Calculated properties

PBE0-D3(BJ) predicts that gaseous SbHMe2 has a d(Sb-H), centre to ligand of 1.716 Å, a d(Sb-C), centre to ligand of 2.159 Å, an IAO charge on the central Sb of 0.58 e and a Bader charge of the central Sb atom of 1.04 e.
ωB97M-V without VV10//ωB97X-D3(BJ) gives gaseous BiF2 (name: bismuth difluoride) (remark: not checked against measurements) an orientationally averaged static electronic polarizability of 6.20 Å³.
r2SCAN+rVV10 gives a free-standing (001) film of 8 cation layers cut from polar orthorhombic (Pca21) ZrO2 (polar axis c, 1×2 cell, with 1 × (O²⁻ added on the positive face and O²⁻ taken off on the negative face) per 53 Å² cell) (remark: not checked against measurements; the k-mesh can miss a band edge) an electron affinity (EA) based on the bulk conduction band edge, on the face with positive polarisation charge of 3.34 eV and an EA (bulk band edge, negative polar face) of 3.47 eV.
r2SCAN+rVV10 predicts that BrF3 adsorbate on a hydroxylated α-Al2O3(0001) surface with a bridging OH coverage of 15.3 per nm² (molecular adsorption, coverage 0.73 nm⁻²) has a shortest interfacial Br-O bond, adsorbate Br to substrate O of 2.20 Å, a shortest hydrogen bond donated by surface O-H groups, H···F distance of 1.84 Å and a largest change in bromine-fluorine bond length on adsorption of 0.092 Å.
rev-vdW-DF2 gives tmeda adsorbed on Ni-terminated δ-Ni2Si(100) (axes b < a < c) (tmeda: tetramethylethylenediamine) (remark: this method missed its lab check on binding energies) a Gibbs free energy change on adsorption (harmonic) at 200 °C and 10 Pa of -0.89 eV, a Gibbs free energy change on adsorption (harmonic) at 300 °C and 10 Pa of -0.58 eV and a Gibbs free energy change on adsorption (harmonic) at 400 °C and 10 Pa of -0.27 eV.
harmonic transition-state theory on RPBE//rev-vdW-DF2 predicts that SiHOC(CH3)(CHC(CH3)(O))(a) → SiOC(CH3)(CHC(CH3)(O))(a) + H(a) on ruthenium(10-15) (remark: a bond is so stretched that an adsorbate may be little more than its pieces) has a log10 of the rate constant of the forward reaction in s⁻¹ at 200 °C of 10.3, a log10 of the rate constant of the forward reaction in s⁻¹ at 300 °C of 10.8 and a log10 of the rate constant of the forward reaction in s⁻¹ at 400 °C of 11.1.
r²SCAN predicts that an O atom (bonded to 2 In and 2 Ga; 2.94 Å from the defect) at an O vacancy holding one H (charge -1; as H on metal; the missing O was bonded to 3 Ga; nearest metals Ga at 1.9 Å, Ga at 2.0 Å, Ga at 2.6 Å, Ga at 3.2 Å and Ga at 3.4 Å) in amorphous In-Ga oxide (In:Ga = 1:5) (remark: such values missed their lab check; a learned potential made the glass; metals trap two of the electrons, and in HSE06 such forms are almost never as stable as charge +1; the sign means little, as η is near 1) has an electric quadrupole coupling constant C_Q of the O-17 nucleus of -2.01 MHz and an asymmetry ηQ of the quadrupole coupling tensor of 0.94.
r2SCAN ΔSCF predicts that a Ga atom (neighbours O at 1.82, 1.83 and 1.90 Å; H at 1.62 Å; nearest metal Ga at 3.15 Å; 1.62 Å from the defect) at an O vacancy holding one H (charge +1; as H on metal; the missing O was bonded to 1 In and 2 Ga; nearest metals Ga at 1.7 Å, In at 2.2 Å, Ga at 2.8 Å, In at 3.4 Å and Ga at 3.6 Å) in amorphous In-Ga oxide (In:Ga = 1:1) (remark: not checked against measurements; a learned potential made the glass; includes a lasting rearrangement of the glass; without the cell's charged background, about 0.2 eV higher per unit of positive charge) has a XPS chemical shift ΔEb of the Ga 2p level relative to its mean in the defect-free film of 0.14 eV.
CCSD(T) with measured sublimation enthalpies and rev-vdW-DF2's formation energy of the solid predicts that the reaction TiBr4(gas) + 4 SiH2I2(gas) ⟶ TiSi2(solid) + 2 SiI2(gas) + 4 HBr(gas) + 4 HI(gas) has an enthalpy of reaction at 298 K of 7.56 eV.
r²SCAN predicts that a Ga atom (bonded to 4 O at 1.82 to 1.85 Å) in amorphous indium gallium oxide with an atomic In:Ga ratio of 3:1 (quenched sample no. 4, free of defects) (remark: such values missed their lab check; a learned potential made the glass) has a ⁷¹Ga quadrupolar coupling constant C_Q of 8.6 MHz and an asymmetry ηQ of the quadrupole coupling tensor of 0.89.
transition-state theory on r2SCAN+rVV10 predicts that the reaction O-[C5H13O2Si]* + MoCl5 → O-MoCl4* + [C5H13O2Si]Cl at a full inhibitor layer of trimethoxy(propyl)silane (bound by Si(nPr)(OMe)3 + H* → SiC5H13O2* + CH4O; 2.8 per nm²), less one molecule per cell, on a-SiO2 with an OH site density of 4.1 sites/nm² (1.45 nm² supercell, gas pressure 10 Pa) (remark: not checked against measurements; one patch of a glass that a learned potential made; the slab has a lower form; with estimated vibrations) has a log10(ν / s⁻¹) of the reaction out of the adsorbed state at 400 °C of 13.2 and a log k (base 10, k in s⁻¹) for the surface reaction from the adsorbed state at 400 °C of -5.6.
r2SCAN+rVV10 predicts that MoO2Cl2 adsorbed on a full inhibitor layer of (dimethylamino)trimethylsilane (bound by SiMe3(NMe2) + H* → SiC3H9* + C2H7N; 2.5 per nm²), less one molecule per cell, on a-HfO2 with an OH site density of 6.7 sites/nm² (1.19 nm² of surface per supercell) (remark: not checked against measurements; one patch of a glass that a learned potential made) has a molecular adsorption energy, E(surface + molecule) − E(surface) − E(molecule) of -1.61 eV.
rev-vdW-DF2 predicts that the reaction Hf(cyclo[CCHCHCHCH])* → Hf* + cyclo[CCHCHCHCH]* on Hf/N-terminated HfN(100) (remark: this method puts whole depositions too far uphill; the program warned about an electronic state) has a reaction energy for separately adsorbed reactants and products of 1.50 eV.
ωB97X-D3(BJ) gives gaseous TiCl3(NC4H8)⁺ (doublet, cation of: trichloro(pyrrolidino)titanium) (remark: the ion is at best metastable) a zero point energy (ZPE) of 3.347 eV.
a collision-limit estimate on PBE0-D3(BJ) predicts that the gas-phase reaction SeCl(OMe) → SeCl + OMe (remark: not checked against measurements) has a common logarithm of an upper bound on the high-pressure-limit rate constant in s⁻¹ at 200 °C of -6.2, a common logarithm of an upper bound on the high-pressure-limit rate constant in s⁻¹ at 300 °C of -2.1 and a common logarithm of an upper bound on the high-pressure-limit rate constant in s⁻¹ at 400 °C of 0.8.
r2SCAN+rVV10 predicts that Al0.75Sc0.25N (wurtzite), Gd content 4.17% of cation sites (σ = 0, Al34Sc12Gd2N48 SQS (one configuration), homogeneous P reversal, wurtzite → h-BN-like → inverted wurtzite) (remark: 4f levels left out) has a saddle-point volume per cation site of 21.95 Å³, a lattice parameter ratio c/a of the transition-state structure of 1.270 and a calculated band-gap energy (at the transition state) of 2.09 eV.
r2SCAN+rVV10//rev-vdW-DF2 predicts that the reaction Si(CH3)3(N(C(CH3)(NCH(CH3)2))(CH(CH3)2))* → iPr-amd* + Si(CH3)3* on Co(0001) (iPr-amd: N,N'-diisopropylacetamidinate) (remark: the same calculation in rev-vdW-DF2 missed its lab check) has an energy barrier for the surface reaction from the adsorbed initial state of 1.49 eV and a transition-state energy relative to the gas-phase reactant of 0.32 eV.
DD-RSH-CAM predicts that a P-for-F substitution in trigonal yttrium oxyfluoride has a closest phosphorus–oxygen distance, charge state +6 of 1.51 Å, an off-centre displacement of the P atom at charge +6 of 1.78 Å, a closest phosphorus–oxygen distance, charge state +4 of 1.57 Å, an off-centre displacement of the P atom at charge +4 of 0.47 Å, a closest phosphorus–oxygen distance, charge state +2 of 1.65 Å and an off-centre displacement of the P atom at charge +2 of 0.43 Å.
ωB97M(2)//PBE0-D3(BJ) gives the gas-phase reaction Y(tBu)Cl2 → YCl2 + tBu (remark: not checked against measurements) an enthalpy of bond dissociation at 298 K of 241.6 kJ mol⁻¹.
r2SCAN+rVV10 predicts that bis(ethylcyclopentadienyl)ruthenium adsorbed on a full inhibitor layer of bis(dimethylamino)dimethylsilane (bound by SiMe2(NMe2)2 + H* → SiC4H12N* + C2H7N; 1.4 per nm²) on model native oxide of Cu: Cu2O(100), bridging OH coverage 5.6 per nm² (1.43 nm² of surface per supercell) (remark: not checked against measurements) has a molecular adsorption energy, E(surface + molecule) − E(surface) − E(molecule) of -0.86 eV.
rev-vdW-DF2//r2SCAN+rVV10 predicts that the reaction Hf(CH3)* + F* + Al(CH3)3(g) → Hf(CH3)2* + AlF(CH3)2(g) at the added Hf atom (originally bonded to 6 F) on HfF4(100) surface with one added formula unit of HfF4 (periodic surface cell, 1.52 nm² in area) (remark: not checked against measurements) has a reaction energy of the ligand's uptake of 0.43 eV.
ωB97M-V//PBE0-D3(BJ) predicts that the gas-phase reaction BiH2(tBu) → BiH + isobutane (remark: not checked against measurements; spin-orbit coupling is treated only roughly) has a reaction enthalpy ΔHr at T = 298 K of -25.6 kJ mol⁻¹, a ΔrG (298 K, 1 bar) of -65 kJ mol⁻¹, a ΔrG (500 K, 1 bar) of -91 kJ mol⁻¹ and a ΔrG (700 K, 1 bar) of -116 kJ mol⁻¹.
r²SCAN predicts that an O atom (bonded to 2 In and 2 Zn at 1.96 to 2.24 Å) in reduced-density amorphous InGaZnO4 (ρ = 4.75 g cm⁻³) (quenched sample no. 7, free of defects) (remark: such values missed their lab check; a learned potential made the glass) has an electric quadrupole coupling constant C_Q of the O-17 nucleus of 1.90 MHz and an asymmetry ηQ of the quadrupole coupling tensor of 0.83.
HSE06 gives a B-for-N substitution in tantalum(V) nitride (Cmcm) (Wyckoff position 4c, coordinated by 4 Ta at an average distance of 2.14 Å) (remark: an unsure finite-size correction) a transition level ε(6+/5+) measured from the VBM of 1.32 eV and a transition level ε(6+/5+) measured down from the CBM of 0.96 eV.